monoclinic tantalum pentoxide (100)/foordite tin niobate (100) stack | r²SCAN+rVV10 | ideal work of separation 0.499 J m-2 | minimum interfacial distance 2.55 Å | interface dipole barrier 0.436 eV